vdW-DF gives the neutral point defect Vac<sub>Rh</sub> (site 2 of 3) in tetragonal Sr<sub>2</sub>Rh<sub>4</sub>InAs<sub>3</sub> (strontium rhodium indium arsenide) (P-4m2) (30-atom cell) a DOS within ~0.4 eV of E<sub>F</sub> of 0.607 states/eV per atom.